First-principles data

We ran PBEsol on neutral interstitial gallium in Ba2Ga7Sn (space group P-4m2) (cell size N_atoms = 30) and found that its density of states within about 0.4 eV of the Fermi energy is 0.309 states/eV per atom. We ran PBEsol on a neutral N vacancy (site 2 of 3) in Ti8C3N4 (space group C2/m) (30-atom cell) and found that its density of states within about 0.4 eV of the Fermi energy is 0.486 states/eV per atom. When a neutral vacancy on the tellurium sublattice (next to 3 Ga and 3 In) in InGeGaTe3 (space group P3m1) (cell size N_atoms = 24) is calculated with HSE06, the density of states within about 0.4 eV of the Fermi energy is 0.320 states/eV per atom. When YIrSi3 (space group I4mm) is calculated with rMS-RPBEl, the density of states within about 0.4 eV of the Fermi energy is 0.283 states/eV per atom. We ran r2SCAN on HfPdSi (space group P31m) and found that its density of states within about 0.4 eV of the Fermi energy is 0.388 states/eV per atom. When a neutral silicon-on-germanium antisite defect (site 6 of 7) in ordered Sn0.5Ge0.4375Si0.0625 (space group P3m1) (cell size N_atoms = 48) is calculated with LDA (remark: doubtful), the density of states within about 0.4 eV of the Fermi energy is 0.150 states/eV per atom. We ran rVV10 on Zr3TaTe8 (space group R-3m) and found that its density of states within about 0.4 eV of the Fermi energy is 0.463 states/eV per atom. When cobalt-site nickel in SrCo2Al9 (space group P6/mmm) (site fraction 1/4) is calculated with PBEsol, the density of states within about 0.4 eV of the Fermi energy is 0.242 states/eV per atom.